Relaxed structures from a DFT study of these cases:
- MoF6 adsorbed on bare Rh(111)
- the reaction MoF6 → MoF5* + F* on bare Rh(111)

They can include metastable forms and reference structures, such as a clean host or a free molecule. Learned potentials proposed many of the starting structures, and made any amorphous part.

A slab (F6MoRh64, net moment 1.9 μB), relaxed in r2SCAN+rVV10 with the first 32 atoms held:
71
Lattice="10.7142 0 0 -5.3571 9.2788 0 0 0 25" pbc="T T F"
Rh 0 1.546 6
Rh 2.679 1.546 6
Rh 5.357 1.546 6
Rh 8.036 1.546 6
Rh -1.339 3.866 6
Rh 1.339 3.866 6
Rh 4.018 3.866 6
Rh 6.696 3.866 6
Rh -2.679 6.186 6
Rh 0 6.186 6
Rh 2.679 6.186 6
Rh 5.357 6.186 6
Rh -4.018 8.506 6
Rh -1.339 8.506 6
Rh 1.339 8.506 6
Rh 4.018 8.506 6
Rh 1.339 0.773 8.187
Rh 4.018 0.773 8.187
Rh 6.696 0.773 8.187
Rh 9.375 0.773 8.187
Rh 0 3.093 8.187
Rh 2.679 3.093 8.187
Rh 5.357 3.093 8.187
Rh 8.036 3.093 8.187
Rh -1.339 5.413 8.187
Rh 1.339 5.413 8.187
Rh 4.018 5.413 8.187
Rh 6.696 5.413 8.187
Rh -2.679 7.732 8.187
Rh 0 7.732 8.187
Rh 2.679 7.732 8.187
Rh 5.357 7.732 8.187
Rh -1.341 2.32 10.335
Rh 1.339 2.324 10.333
Rh 4.019 2.32 10.334
Rh 6.697 2.319 10.336
Rh -2.678 4.639 10.336
Rh 0.001 4.649 10.35
Rh 2.678 4.648 10.348
Rh 5.357 4.639 10.337
Rh -4.018 6.958 10.335
Rh -1.331 6.956 10.347
Rh 4.01 6.955 10.348
Rh -2.675 9.277 10.333
Rh 0.007 9.273 10.347
Rh 2.671 9.273 10.35
Rh 5.353 9.277 10.333
Rh 1.341 6.958 10.368
Rh 0.002 1.545 12.493
Rh 2.676 1.545 12.493
Rh 5.35 1.56 12.49
Rh 8.042 1.559 12.492
Rh 1.339 3.842 12.486
Rh -1.347 3.855 12.492
Rh 4.025 3.854 12.491
Rh 6.697 3.866 12.497
Rh -2.693 6.185 12.49
Rh -0.022 6.174 12.529
Rh 2.7 6.173 12.529
Rh 5.371 6.186 12.491
Rh -4.018 8.509 12.493
Rh -1.361 8.518 12.486
Rh 1.338 8.53 12.529
Rh 4.039 8.518 12.487
F 2.715 6.165 14.7
F 0.032 6.251 14.727
F 1.298 8.445 14.727
Mo 1.393 6.928 15.955
F 1.289 5.295 16.769
F 2.756 7.835 16.767
F 0.135 7.654 17.108

A slab (F6MoRh64, net moment 1.6 μB), relaxed in r2SCAN+rVV10 with the first 32 atoms held:
71
Lattice="10.7142 0 0 -5.3571 9.2788 0 0 0 25" pbc="T T F"
Rh 0 1.546 6
Rh 2.679 1.546 6
Rh 5.357 1.546 6
Rh 8.036 1.546 6
Rh -1.339 3.866 6
Rh 1.339 3.866 6
Rh 4.018 3.866 6
Rh 6.696 3.866 6
Rh -2.679 6.186 6
Rh 0 6.186 6
Rh 2.679 6.186 6
Rh 5.357 6.186 6
Rh -4.018 8.506 6
Rh -1.339 8.506 6
Rh 1.339 8.506 6
Rh 4.018 8.506 6
Rh 1.339 0.773 8.187
Rh 4.018 0.773 8.187
Rh 6.696 0.773 8.187
Rh 9.375 0.773 8.187
Rh 0 3.093 8.187
Rh 2.679 3.093 8.187
Rh 5.357 3.093 8.187
Rh 8.036 3.093 8.187
Rh -1.339 5.413 8.187
Rh 1.339 5.413 8.187
Rh 4.018 5.413 8.187
Rh 6.696 5.413 8.187
Rh -2.679 7.732 8.187
Rh 0 7.732 8.187
Rh 2.679 7.732 8.187
Rh 5.357 7.732 8.187
Rh 0.005 0.004 10.346
Rh 2.679 0.008 10.325
Rh 5.352 0.004 10.346
Rh 8.036 0 10.338
Rh 1.335 2.324 10.31
Rh 4.01 2.315 10.341
Rh 8.038 4.626 10.33
Rh -4.016 6.966 10.337
Rh -1.339 6.963 10.335
Rh 1.34 6.959 10.335
Rh 4.018 6.959 10.336
Rh -1.317 2.3 10.381
Rh 6.68 2.303 10.371
Rh 0.012 4.627 10.354
Rh 2.681 4.631 10.358
Rh 5.346 4.625 10.354
Rh 5.367 1.531 12.549
Rh 8.037 1.542 12.502
Rh -1.354 3.874 12.493
Rh 1.32 3.898 12.496
Rh 4.052 3.906 12.532
Rh 6.716 3.874 12.491
Rh -2.677 6.18 12.489
Rh -0.011 6.196 12.489
Rh 2.682 6.213 12.488
Rh 5.369 6.193 12.49
Rh -4.015 8.478 12.491
Rh -1.341 8.484 12.489
Rh 1.344 8.497 12.491
Rh 4.013 8.497 12.492
Rh 0.005 1.523 12.575
Rh 2.652 1.56 12.564
F 1.54 3.543 14.503
F 0.793 1.263 14.603
F 4.706 1.33 14.669
F 3.89 3.514 14.71
Mo 2.783 1.881 14.821
F 2.813 0.122 15.403
F 2.202 2.379 16.526

A slab (F6MoRh64, net moment 1.7 μB), relaxed in r2SCAN+rVV10 with the first 32 atoms held:
71
Lattice="10.7142 0 0 -5.3571 9.2788 0 0 0 25" pbc="T T F"
Rh 0 1.546 6
Rh 2.679 1.546 6
Rh 5.357 1.546 6
Rh 8.036 1.546 6
Rh -1.339 3.866 6
Rh 1.339 3.866 6
Rh 4.018 3.866 6
Rh 6.696 3.866 6
Rh -2.679 6.186 6
Rh 0 6.186 6
Rh 2.679 6.186 6
Rh 5.357 6.186 6
Rh -4.018 8.506 6
Rh -1.339 8.506 6
Rh 1.339 8.506 6
Rh 4.018 8.506 6
Rh 1.339 0.773 8.187
Rh 4.018 0.773 8.187
Rh 6.696 0.773 8.187
Rh 9.375 0.773 8.187
Rh 0 3.093 8.187
Rh 2.679 3.093 8.187
Rh 5.357 3.093 8.187
Rh 8.036 3.093 8.187
Rh -1.339 5.413 8.187
Rh 1.339 5.413 8.187
Rh 4.018 5.413 8.187
Rh 6.696 5.413 8.187
Rh -2.679 7.732 8.187
Rh 0 7.732 8.187
Rh 2.679 7.732 8.187
Rh 5.357 7.732 8.187
Rh 5.354 0 10.336
Rh 1.335 2.322 10.327
Rh 4.019 2.321 10.308
Rh 8.03 4.639 10.326
Rh 1.344 6.957 10.336
Rh 4.019 6.958 10.339
Rh -2.679 9.276 10.307
Rh 2.682 9.275 10.336
Rh 0.01 0 10.364
Rh -1.33 2.31 10.354
Rh 6.673 2.304 10.37
Rh 0.012 4.633 10.352
Rh 2.682 4.63 10.364
Rh 5.34 4.632 10.363
Rh -4.021 6.976 10.361
Rh -1.339 6.98 10.358
Rh -0.051 1.547 12.528
Rh 2.682 1.546 12.469
Rh 5.379 1.528 12.524
Rh 8.035 1.549 12.493
Rh -1.359 3.877 12.485
Rh 1.31 3.912 12.525
Rh 4.043 3.871 12.546
Rh 6.71 3.873 12.493
Rh -2.677 6.171 12.492
Rh -0.005 6.185 12.492
Rh 2.685 6.201 12.494
Rh 5.362 6.185 12.5
Rh -4.001 8.485 12.549
Rh -1.315 8.486 12.509
Rh 1.36 8.492 12.488
Rh 4.011 8.494 12.495
F 4.29 0.729 14.419
F 3.855 3.122 14.645
F 0.449 1.502 14.72
Mo 2.4 1.743 14.698
F 1.559 3.521 14.716
F -3.329 9.057 14.663
F 2.947 1.444 16.451

A slab (F6MoRh64, net moment 1.9 μB), relaxed in r2SCAN+rVV10 with the first 32 atoms held:
71
Lattice="10.7142 0 0 -5.3571 9.2788 0 0 0 25" pbc="T T F"
Rh 0 1.546 6
Rh 2.679 1.546 6
Rh 5.357 1.546 6
Rh 8.036 1.546 6
Rh -1.339 3.866 6
Rh 1.339 3.866 6
Rh 4.018 3.866 6
Rh 6.696 3.866 6
Rh -2.679 6.186 6
Rh 0 6.186 6
Rh 2.679 6.186 6
Rh 5.357 6.186 6
Rh -4.018 8.506 6
Rh -1.339 8.506 6
Rh 1.339 8.506 6
Rh 4.018 8.506 6
Rh 1.339 0.773 8.187
Rh 4.018 0.773 8.187
Rh 6.696 0.773 8.187
Rh 9.375 0.773 8.187
Rh 0 3.093 8.187
Rh 2.679 3.093 8.187
Rh 5.357 3.093 8.187
Rh 8.036 3.093 8.187
Rh -1.339 5.413 8.187
Rh 1.339 5.413 8.187
Rh 4.018 5.413 8.187
Rh 6.696 5.413 8.187
Rh -2.679 7.732 8.187
Rh 0 7.732 8.187
Rh 2.679 7.732 8.187
Rh 5.357 7.732 8.187
Rh -0.001 0.001 10.335
Rh 2.679 0.004 10.333
Rh 5.358 0.001 10.335
Rh 8.036 0 10.337
Rh -1.339 2.32 10.337
Rh 1.34 2.328 10.347
Rh 4.017 2.328 10.347
Rh 6.696 2.32 10.337
Rh -2.678 4.638 10.335
Rh 5.349 4.636 10.349
Rh -1.335 6.957 10.333
Rh 1.346 6.954 10.348
Rh 4.011 6.954 10.348
Rh 6.693 6.957 10.333
Rh 0.009 4.635 10.35
Rh 2.679 4.641 10.368
Rh -0.008 1.534 12.491
Rh 2.679 1.521 12.485
Rh 5.365 1.534 12.491
Rh 8.036 1.547 12.498
Rh -1.353 3.866 12.492
Rh 1.319 3.853 12.529
Rh 4.039 3.853 12.527
Rh 6.71 3.866 12.492
Rh -2.679 6.189 12.493
Rh -0.022 6.198 12.487
Rh 2.678 6.21 12.529
Rh 5.379 6.198 12.486
Rh -4.015 8.504 12.493
Rh -1.342 8.504 12.493
Rh 1.332 8.518 12.491
Rh 4.025 8.518 12.491
F 1.416 3.852 14.726
F 3.955 3.866 14.722
F 2.67 6.221 14.702
Mo 2.683 4.693 15.953
F 1.217 5.405 16.782
F 4.142 5.43 16.774
F 2.701 3.227 17.089

A slab (F6MoRh64, net moment 1.7 μB), relaxed in r2SCAN+rVV10 with the first 32 atoms held:
71
Lattice="10.7142 0 0 -5.3571 9.2788 0 0 0 25" pbc="T T F"
Rh 0 1.546 6
Rh 2.679 1.546 6
Rh 5.357 1.546 6
Rh 8.036 1.546 6
Rh -1.339 3.866 6
Rh 1.339 3.866 6
Rh 4.018 3.866 6
Rh 6.696 3.866 6
Rh -2.679 6.186 6
Rh 0 6.186 6
Rh 2.679 6.186 6
Rh 5.357 6.186 6
Rh -4.018 8.506 6
Rh -1.339 8.506 6
Rh 1.339 8.506 6
Rh 4.018 8.506 6
Rh 1.339 0.773 8.187
Rh 4.018 0.773 8.187
Rh 6.696 0.773 8.187
Rh 9.375 0.773 8.187
Rh 0 3.093 8.187
Rh 2.679 3.093 8.187
Rh 5.357 3.093 8.187
Rh 8.036 3.093 8.187
Rh -1.339 5.413 8.187
Rh 1.339 5.413 8.187
Rh 4.018 5.413 8.187
Rh 6.696 5.413 8.187
Rh -2.679 7.732 8.187
Rh 0 7.732 8.187
Rh 2.679 7.732 8.187
Rh 5.357 7.732 8.187
Rh 4.018 2.325 10.336
Rh 6.696 2.325 10.336
Rh 0 4.635 10.327
Rh 5.357 4.641 10.338
Rh -1.341 6.959 10.307
Rh 1.341 6.959 10.307
Rh 0 9.277 10.336
Rh 5.357 9.275 10.326
Rh -1.341 2.333 10.353
Rh 1.341 2.333 10.353
Rh -2.672 4.648 10.365
Rh 2.672 4.647 10.365
Rh -4.004 6.948 10.363
Rh 4.004 6.948 10.363
Rh -2.657 9.267 10.363
Rh 2.656 9.267 10.365
Rh 0 1.524 12.485
Rh 2.677 1.543 12.493
Rh 8.037 1.544 12.493
Rh 5.357 1.571 12.487
Rh -1.365 3.819 12.527
Rh 1.366 3.818 12.526
Rh 4.033 3.865 12.494
Rh 6.681 3.866 12.495
Rh -2.69 6.21 12.549
Rh 0.001 6.187 12.467
Rh 2.691 6.209 12.549
Rh 5.357 6.189 12.5
Rh -4.03 8.514 12.493
Rh -1.341 8.535 12.514
Rh 1.339 8.535 12.517
Rh 4.03 8.514 12.493
F 0.016 7.986 14.418
F 1.917 6.451 14.649
F 1.152 4.248 14.716
F -1.152 4.255 14.715
Mo 0.005 5.845 14.696
F -1.901 6.465 14.653
F 0.009 6.466 16.45

A slab (F6MoRh64, net moment 2.1 μB), relaxed in r2SCAN+rVV10 with the first 32 atoms held:
71
Lattice="10.7142 0 0 -5.3571 9.2788 0 0 0 25" pbc="T T F"
Rh 0 1.546 6
Rh 2.679 1.546 6
Rh 5.357 1.546 6
Rh 8.036 1.546 6
Rh -1.339 3.866 6
Rh 1.339 3.866 6
Rh 4.018 3.866 6
Rh 6.696 3.866 6
Rh -2.679 6.186 6
Rh 0 6.186 6
Rh 2.679 6.186 6
Rh 5.357 6.186 6
Rh -4.018 8.506 6
Rh -1.339 8.506 6
Rh 1.339 8.506 6
Rh 4.018 8.506 6
Rh 1.339 0.773 8.187
Rh 4.018 0.773 8.187
Rh 6.696 0.773 8.187
Rh 9.375 0.773 8.187
Rh 0 3.093 8.187
Rh 2.679 3.093 8.187
Rh 5.357 3.093 8.187
Rh 8.036 3.093 8.187
Rh -1.339 5.413 8.187
Rh 1.339 5.413 8.187
Rh 4.018 5.413 8.187
Rh 6.696 5.413 8.187
Rh -2.679 7.732 8.187
Rh 0 7.732 8.187
Rh 2.679 7.732 8.187
Rh 5.357 7.732 8.187
Rh 1.341 2.33 10.331
Rh 6.695 2.324 10.327
Rh -2.679 4.641 10.33
Rh 2.677 4.641 10.34
Rh 1.347 6.956 10.332
Rh 4.007 6.956 10.331
Rh -2.678 9.268 10.314
Rh 0.002 9.272 10.331
Rh 2.678 9.275 10.332
Rh 5.354 9.273 10.323
Rh -1.318 2.311 10.366
Rh 3.995 2.318 10.377
Rh 0.01 4.644 10.361
Rh 5.349 4.644 10.359
Rh -1.319 6.945 10.367
Rh 6.675 6.968 10.405
Rh 2.706 1.531 12.487
Rh 5.372 1.54 12.488
Rh -0.033 1.556 12.497
Rh 8.024 1.555 12.491
Rh 1.305 3.833 12.512
Rh 4.06 3.813 12.525
Rh -1.365 3.869 12.492
Rh 6.714 3.862 12.487
Rh -2.675 6.175 12.501
Rh -4.011 8.483 12.503
Rh -1.32 8.499 12.484
Rh 1.337 8.538 12.485
Rh 3.998 8.528 12.48
Rh 0.001 6.206 12.56
Rh 2.676 6.228 12.559
Rh 5.354 6.202 12.56
F 1.357 0.764 14.064
F 0.784 6.266 14.65
F 4.578 6.274 14.634
F 1.496 3.984 14.748
Mo 2.678 5.527 14.703
F 3.868 3.994 14.772
F 2.686 6.712 16.106
